Calculated properties

Compound & Symmetry & System & Method & Remark & Ionization potential [eV] & measured \\
\hline
GaAlN2 & Pmn21 & (100) surface, 7.9 Å film & HSE06@PBE & - & 6.63 & - \\
theta-Al$_2$O$_3$ (100) & - & 11.5 Å thick & PBE+D3 & - & 6.97 & - \\
cubic Rb$_2$SnBr$_6$ (111) & - & 19.1 Å thick & DFT (LDA) & - & 6.13 & - \\
PbSnBr$_4$ & #12 & two-dimensional structure, 1L nanosheet & rev-vdW-DF2 & - & 6.70 & - \\
Ga$_4$AsSb$_3$ (010) & #8 & 10.6 Å thick & DFT (r2SCAN) & - & 4.80 & - \\
PbSiC$_2$ (11-20) & #160 & 6.8 Å thick & DFT-PBEsol & - & 3.83 & - \\
MgPbSSe & R3m & (11-20) surface, 8.1 Å film & DFT (LDA) & - & 5.37 & - \\
HfZrO$_4$ (001) & #4 & 10.4 Å thick & PBE0@PBE & - & 6.16 & - \\
Lu$_2$In$_3$N$_5$ (010) & #71 & 9.5 Å thick & DFT-PBE & - & 4.07 & - \\
InBr & #63 & two-dimensional structure, 3-layer slab & DFT (LDA) & - & 4.76 & - \\
scheelite-type AgReO$_4$ (001) & - & 5.8 Å thick & DFT-PBEsol & - & 7.08 & - \\
antifluorite K$_2$S (111) & - & 12.9 Å thick & DFT (LDA) & - & 3.08 & - \\
Mo$_2$TeS$_3$ & - & two-dimensional structure & RPBE & - & 5.26 & - \\
ScInO3 & R-3 & (0001) surface, 4.7 Å film & hybrid DFT (HSE06) & - & 6.12 & - \\
SnO & - & two-dimensional structure & DFT-PBEsol & - & 5.46 & - \\
PbSnS$_2$ (10-10) & #166 & 8.3 Å thick & LAK & - & 4.58 & - \\
B3P2Sb & P3m1 & (11-20) surface, 6.8 Å film & DFT-PBE & - & 5.05 & - \\
Al$_5$P$_3$As$_2$ & - & thin (100)-oriented layer, around 8 Å thick, {110} surface in the parent cubic setting & r2SCAN+D4 & - & 5.89 & - \\
Al$_2$SeS & #160 & two-dimensional structure, 1L nanosheet & PBE+D3(BJ) & doubtful & 6.01 & - \\
h-BN-type MgO (11-20) & - & 5.2 Å thick & HSE06@PBE & - & 6.63 & MgO (Fm-3m): ionisation energy 9.1 eV (UPS) \\
B$_2$CSe & #160 & two-dimensional structure, 1L nanosheet & r2SCAN+rVV10 & doubtful & 4.30 & - \\
GaSe & - & two-dimensional structure & DFT-PBE & - & 5.83 & - \\
Bi$_2$Te$_3$ & #166 & two-dimensional structure, 3-layer slab & DFT (LDA) & - & 5.13 & Bi2Te3 (R-3m): ionisation energy 5.3 eV (photoemission threshold) \\
Sb$_2$S$_3$ & #62 & two-dimensional structure, 2-layer slab & r2SCAN+D4 & - & 5.51 & - \\